Computed values

r2SCAN meta-GGA predicts that a (114) slab of Hf3 O8 Zr1 (space group I-42m) (outermost layer half a plane of O, subsurface half a plane of O and HfZr, from the bulk band edges) has a conduction band minimum below the vacuum level of 3.27 eV. r2SCAN meta-GGA gives the (011) surface of Bi2Te2O5(TeO3)2 (space group P21/c) (ending in O over BiTeO, O and TeO, from the bulk band edges) a conduction band minimum below the vacuum level of 2.49 eV. HSE06 hybrid DFT predicts that the (110) surface of Ag3Ga2AlSe6 (space group I-4) (ending in 3 Se over Ag3Ga3, from the bulk band edges) has a conduction band minimum below the vacuum level of 4.45 eV. r²SCAN+U gives a (110) slab of Mg1 Mo2 O5 (space group Cmcm) (outermost layer 2 O, subsurface O, from the bulk band edges) a conduction band minimum below the vacuum level of 3.24 eV. r2SCAN meta-GGA predicts that a (100) slab of B4 S7 Sn1 (space group Pmn2_1) (outermost layer SnS, subsurface BS2, from the bulk band edges) has a conduction band minimum below the vacuum level of 2.83 eV. HSE06 hybrid DFT gives a (010) slab of Ba2 Sb3 (space group P2_1/c) (outermost layer Sb, subsurface Sb (out of BaSb), Ba (out of BaSb) and Sb, from the bulk band edges) a conduction band minimum below the vacuum level of 3.02 eV. r2SCAN meta-GGA predicts that the (110) surface of cubic BaTiO3 (space group Pm-3m) (ending in half a plane of O over BaTiO, from the bulk band edges) has a conduction band minimum below the vacuum level of 4.03 eV. As measured, BaTiO3 (P4mm) has an electron affinity of 3.82 eV. HSE06 hybrid DFT predicts that a (001) slab of Mg1 O12 V3 Y4 (space group P-1) (outermost layer 0.5 O (out of 2 O), subsurface Y2O2, 2 O and 2 V, from the bulk band edges) has a conduction band minimum below the vacuum level of 2.88 eV.